We ran WC+SOC on tetragonal FeCu2Al4 in I4/mmm and found that its density of states within about 0.2 eV of the Fermi energy is 0.474 states/eV per atom.
We ran r2SCAN on rhombohedral niobium indium carbide (Nb2InC) in R-3m (same cell size and shape as Zr2InC) and found that its density of states within about 0.2 eV of the Fermi energy is 0.703 states/eV per atom, its average electron speed at the Fermi level is 3.717 10⁵ m/s, its direction-averaged ω_p is 4.402 eV, its ω_p (basal plane) is 4.335 eV, its Drude plasma energy ħω_p along the c axis is 4.534 eV and its direction-averaged resistivity scaling figure of merit (ρ_0λ) is 12.31 10⁻¹⁶ Ω m².